Calculated properties

## ZnBaSi (space group P-6m2)
r2SCAN, from the elastic constants results
polycrystalline P-wave velocity V$_{P}$: 4.44 km/s
polycrystalline transverse sound velocity: 2.69 km/s
Debye temperature θ$_{D}$ calculated from elastic constants: 295 K

## Sn$_{3}$Ca$_{2}$GeP$_{4}$ (space group R-3m)
r2SCAN, from the elastic constants results
polycrystalline P-wave velocity V$_{P}$: 4.73 km/s
polycrystalline transverse sound velocity: 2.89 km/s
Debye temperature θ$_{D}$ calculated from elastic constants: 321 K

## RbGaSe3 (space group P21/c)
r2SCAN+rVV10, from the elastic constants results
polycrystalline P-wave velocity V$_{P}$: 2.30 km/s
polycrystalline transverse sound velocity: 1.13 km/s
Debye temperature θ$_{D}$ calculated from elastic constants: 119 K

## GaTaO4 (space group I41md)
r2SCAN, from the elastic constants results
polycrystalline P-wave velocity V$_{P}$: 6.87 km/s
polycrystalline transverse sound velocity: 3.69 km/s
Debye temperature θ$_{D}$ calculated from elastic constants: 545 K

## TiSiS (space group P4/nmm)
r2SCAN, from the elastic constants results
polycrystalline P-wave velocity V$_{P}$: 8.17 km/s
polycrystalline transverse sound velocity: 4.95 km/s
Debye temperature θ$_{D}$ calculated from elastic constants: 660 K

## Be$_{7}$Cu$_{16}$PbGe$_{7}$SiTe$_{32}$ (space group P1)
r2SCAN, from the elastic constants results
polycrystalline P-wave velocity V$_{P}$: 3.93 km/s
polycrystalline transverse sound velocity: 2.17 km/s
Debye temperature θ$_{D}$ calculated from elastic constants: 242 K

## AuPt$_{7}$Cu$_{6}$Ca$_{2}$O$_{24}$ (space group P-1)
r2SCAN+U, from the elastic constants results
polycrystalline P-wave velocity V$_{P}$: 5.80 km/s
polycrystalline transverse sound velocity: 2.90 km/s
Debye temperature θ$_{D}$ calculated from elastic constants: 438 K